r²SCAN+rVV10 predicts that Mg_6 supported on Si(100)(2×1)-H, two H per dimer (one on each dimer atom) (remark: this method missed its lab check; reactions weren't searched for, so a lower one may exist) has an energy of a form that breaks surface bonds, relative to the lowest intact form of -0.85 eV.